- 4H-SiC, (As_Si–Cl_C) defect complex, 4H polytype, charge +1, spin 1/2, on the hexagonal site of C and the hexagonal site of Si, about Cs symmetry, nucleus: Si with 3 C at 1.83 Å and 1 Cl at 2.45 Å, with the most spin: r2SCAN on HSE06 geometries (remark: the isotropic part lacks core polarization) ²⁹Si Fermi contact term -116 MHz, axial component b of the ²⁹Si hyperfine tensor (A∥ = a + 2b) -42.2 MHz
- β-Si3N4, (C_Si–Ti_Si) defect complex, charge -3, spin 1/2, about C1 symmetry, nucleus: Si with 4 N at 1.70 to 1.76 Å, 2.95 Å from the atom with the most spin: HSE06 (remark: the isotropic part lacks core polarization) ²⁹Si Fermi contact term -5.34 MHz, axial component b of the ²⁹Si hyperfine tensor (A∥ = a + 2b) -0.88 MHz
- c-Si, (N_Si–Se_Si) defect complex, charge 0, spin 1/2, about C3v symmetry, nucleus: Si with 4 Si at 2.36 Å, 4.45 Å from the atom with the most spin, mean of 3 alike: HSE06 (remark: the cell is far too small for this state; sensitive to the k-mesh; the isotropic part lacks core polarization) ²⁹Si Fermi contact term -14.8 MHz, axial component b of the ²⁹Si hyperfine tensor (A∥ = a + 2b) 0.06 MHz
- alpha-quartz SiO2 [P3221, no. 154], (B_Si–Na_i) defect complex, charge +1, spin 1/2, about C1 symmetry, nucleus: Si with 4 O at 1.61 to 1.62 Å, 3.82 Å from the atom with the most spin: PBEsol on HSE06 geometries (remark: not fully relaxed; the isotropic part lacks core polarization) ²⁹Si Fermi contact term 4.87 MHz, axial component b of the ²⁹Si hyperfine tensor (A∥ = a + 2b) -0.55 MHz
- HfSiO4 [I41/amd, no. 141], Ge_Hf defect, charge +1, spin 1/2, about C1 symmetry, nucleus: Si with 4 O at 1.57 to 1.67 Å, 1.67 Å from the atom with the most spin: r2SCAN on HSE06 geometries (remark: the isotropic part lacks core polarization) ²⁹Si Fermi contact term 27.4 MHz, axial component b of the ²⁹Si hyperfine tensor (A∥ = a + 2b) -0.40 MHz